When a shorted capacitor of wurtzite AlN (0001) between HfN(110) electrodes (8 cation planes thick, rock-salt HfN strained to fit the film, abrupt single-domain model, at the interface that the polarization points toward) is calculated with r²SCAN+rVV10 (remark: not checked against measurements; the film reconstructed here), the areal density of contacts from the film's Al to the electrode's N is 4.8 per nm², the shortest length of contacts from the film's Al to the electrode's N is 1.92 Å, the mean length of contacts from the film's Al to the electrode's N is 1.97 Å, the areal density of contacts from the film's N to the electrode's Hf is 4.8 per nm², the shortest length of contacts from the film's N to the electrode's Hf is 2.31 Å and the mean length of contacts from the film's N to the electrode's Hf is 2.61 Å.